Formula & Case & Theory & Remark & Result \\
\hline
NH2/H-terminated Si(100)-(2×1) (one of each per dimer, all NH2 on the same side of the dimer row) & reaction Si-H* + aniline → Si-NHPh* + H2, surface cell area 1.18 nm² & r2SCAN+rVV10 & this method missed its lab check on barriers & activation barrier from the adsorbed state 1.98 eV; E_TS relative to the separated reactants 1.32 eV \\
amorphous SiO2 (4.1 OH per nm²) that has undergone O-H* + MoOF4 → O-MoOF3* + HF & reaction MoOF3* + H2 → MoHOF2* + HF, surface cell area 1.45 nm² & ωB97M-V//r2SCAN+rVV10 & not checked against measurements; one patch of a glass that a learned potential made; the slab has a lower form & activation barrier from the adsorbed state 1.84 eV; E_TS relative to the separated reactants 1.73 eV; energy change of reaction from isolated reactants to adsorbed products 0.99 eV; net reaction energy with reactants and products at infinite separation 1.11 eV; reaction energy for desorption of the gaseous product 0.12 eV \\